First-principles data

Crystal & Symmetry & Method & Result \\
\hline
Ga$_{2}$InAu$_{2}$ & P6$_{3}$/mmc & r2SCAN meta-GGA & mean on site force constant (Au) 109 N/m; mean on site force constant (In) 84 N/m; mean on site force constant (Ga) 82 N/m \\
In$_{5}$La$_{3}$S$_{12}$ & Ia$\bar{3}$d & r²SCAN+rVV10 & mean on site force constant (La) 96 N/m; mean on site force constant (In) 151 N/m; mean on site force constant (S) 114 N/m \\
CaFrH$_{3}$ & Pm$\bar{3}$m & r2SCAN meta-GGA & mean on site force constant (Fr) 36 N/m; mean on site force constant (Ca) 81 N/m; mean on site force constant (H) 34 N/m \\
L12 MnPt3 & Pm-3m & r2SCAN meta-GGA & mean on site force constant (Mn) 124 N/m; mean on site force constant (Pt) 190 N/m \\
Gd$_{2}$CF$_{2}$ & P$\bar{3}$m1 & r2SCAN meta-GGA & mean on site force constant (Gd) 172 N/m; mean on site force constant (C) 128 N/m; mean on site force constant (F) 87 N/m \\
Ba4HfO6 & R-3c & r2SCAN meta-GGA & mean on site force constant (Ba) 103 N/m; mean on site force constant (Hf) 332 N/m; mean on site force constant (O) 113 N/m \\
Tm$_{2}$O$_{3}$ & Ia$\bar{3}$ & r2SCAN meta-GGA & mean on site force constant (Tm) 271 N/m; mean on site force constant (O) 184 N/m \\
Sm$_{3}$CuSiS$_{7}$ & P6$_{3}$ & r2SCAN meta-GGA & mean on site force constant (Sm) 120 N/m; mean on site force constant (Cu) 106 N/m; mean on site force constant (Si) 310 N/m; mean on site force constant (S) 140 N/m \\
AlGa$_{2}$ScO$_{6}$ & C2/c & r2SCAN meta-GGA & mean on site force constant (Sc) 288 N/m; mean on site force constant (Ga) 363 N/m; mean on site force constant (Al) 274 N/m; mean on site force constant (O) 255 N/m \\
AuCs$_{5}$Br$_{4}$ & I4/mmm & r²SCAN+rVV10 & mean on site force constant (Cs) 26 N/m; mean on site force constant (Au) 18 N/m; mean on site force constant (Br) 25 N/m \\
TaNd$_{3}$O$_{7}$ & C222$_{1}$ & r2SCAN meta-GGA & mean on site force constant (Nd) 211 N/m; mean on site force constant (Ta) 462 N/m; mean on site force constant (O) 182 N/m \\
AlInMgTe$_{4}$ & I$\bar{4}$ & r²SCAN+rVV10 & mean on site force constant (Mg) 77 N/m; mean on site force constant (In) 116 N/m; mean on site force constant (Al) 136 N/m; mean on site force constant (Te) 101 N/m \\
MgN$_{2}$H$_{6}$Cl$_{2}$ & Imma & r²SCAN+rVV10 & mean on site force constant (Mg) 122 N/m; mean on site force constant (N) 810 N/m; mean on site force constant (H) 271 N/m; mean on site force constant (Cl) 58 N/m \\
Ge$_{2}$P$_{2}$S$_{6}$ & P2$_{1}$/c & r2SCAN meta-GGA & mean on site force constant (Ge) 86 N/m; mean on site force constant (P) 360 N/m; mean on site force constant (S) 144 N/m \\
scheelite-type ReNaO$_{4}$ & - & r2SCAN meta-GGA & mean on site force constant (Na) 27 N/m; mean on site force constant (Re) 1238 N/m; mean on site force constant (O) 307 N/m \\
V$_{4}$CaO$_{9}$ & P4/n & r²SCAN+U & mean on site force constant (Ca) 117 N/m; mean on site force constant (V) 566 N/m; mean on site force constant (O) 252 N/m \\
ZnS & P3m1 & r2SCAN meta-GGA & mean on site force constant (Zn) 112 N/m; mean on site force constant (S) 157 N/m \\
PtCa$_{2}$Ge$_{3}$ & P6/mmm & r2SCAN meta-GGA & mean on site force constant (Ca) 59 N/m; mean on site force constant (Pt) 138 N/m; mean on site force constant (Ge) 137 N/m \\
NiSc$_{6}$Te$_{2}$ & P$\bar{6}$2m & r2SCAN meta-GGA & mean on site force constant (Sc) 87 N/m; mean on site force constant (Ni) 54 N/m; mean on site force constant (Te) 109 N/m \\
Nd(ClO$_{4}$)$_{3}$ (neodymium perchlorate) & P6$_{3}$/m, No. 176 & r2SCAN meta-GGA & mean on site force constant (Nd) 182 N/m; mean on site force constant (Cl) 1348 N/m; mean on site force constant (O) 359 N/m \\
Fe$_{4}$Sr$_{4}$O$_{11}$ & Cmmm & r²SCAN+U & mean on site force constant (Sr) 109 N/m; mean on site force constant (Fe) 315 N/m; mean on site force constant (O) 156 N/m \\
BiSr$_{3}$NaO$_{6}$ & R$\bar{3}$c & r2SCAN meta-GGA & mean on site force constant (Na) 66 N/m; mean on site force constant (Sr) 113 N/m; mean on site force constant (Bi) 510 N/m; mean on site force constant (O) 136 N/m \\
Cu2Ge(PO4)2(OH)2·4H2O & P21/c & r2SCAN meta-GGA & mean on site force constant (Cu) 221 N/m; mean on site force constant (Ge) 441 N/m; mean on site force constant (H) 268 N/m; mean on site force constant (P) 1007 N/m; mean on site force constant (O) 430 N/m \\
Zr$_{6}$NiCl$_{15}$ & Im$\bar{3}$m & r2SCAN meta-GGA & mean on site force constant (Ni) 181 N/m; mean on site force constant (Zr) 187 N/m; mean on site force constant (Cl) 79 N/m \\
In$_{2}$TeSe$_{4}$ & I4/m & r²SCAN+rVV10 & mean on site force constant (In) 134 N/m; mean on site force constant (Te) 77 N/m; mean on site force constant (Se) 105 N/m \\
GaNiSm$_{3}$S$_{7}$ & P6$_{3}$ & r2SCAN meta-GGA & mean on site force constant (Sm) 123 N/m; mean on site force constant (Ni) 83 N/m; mean on site force constant (Ga) 198 N/m; mean on site force constant (S) 121 N/m \\
Tl2Ni3Se4 & Fmmm & r2SCAN meta-GGA & mean on site force constant (Tl) 15 N/m; mean on site force constant (Ni) 148 N/m; mean on site force constant (Se) 127 N/m \\
CuSrSb & P6$_{3}$/mmc & r²SCAN+rVV10 & mean on site force constant (Sr) 64 N/m; mean on site force constant (Cu) 69 N/m; mean on site force constant (Sb) 117 N/m \\
NiCsI$_{3}$ & P6$_{3}$/mmc & r²SCAN+U+rVV10 & mean on site force constant (Cs) 17 N/m; mean on site force constant (Ni) 65 N/m; mean on site force constant (I) 49 N/m \\
MgMnGe & P4/nmm & r2SCAN meta-GGA & mean on site force constant (Mg) 58 N/m; mean on site force constant (Mn) 121 N/m; mean on site force constant (Ge) 120 N/m \\
AgMgIrF6 & P-31c & r2SCAN meta-GGA & mean on site force constant (Ag) 56 N/m; mean on site force constant (Mg) 182 N/m; mean on site force constant (Ir) 629 N/m; mean on site force constant (F) 139 N/m \\
rocksalt LaS & Fm$\bar{3}$m & r²SCAN+rVV10 & mean on site force constant (La) 109 N/m; mean on site force constant (S) 115 N/m \\